GGA-PBEsol predicts that ZrTiO4 (P21) has a mean distance from Zr to its 7 nearest neighbours of 2.133 Å.